In3Ni12Zn [P4/mmm]
functional: r2SCAN
average Bader volume of Ni: 11.9 Å^3
average Bader volume of Zn: 10.6 Å^3
average Bader volume of In: 14.0 Å^3